* the second transition state in the aqueous cleavage of the Y-O bond of YCl2(H2O)-OY(OH)2(H2O) (a cluster model of Y2O3) by HF2⁻, 3 further explicit waters, etchant at 1 mol/L, a path on which the metal first binds the new group; at this point: Y-F forms: ωB97M-V/SMD//B3LYP-D4 Y-F Wiberg bond order (forming bond) 0.10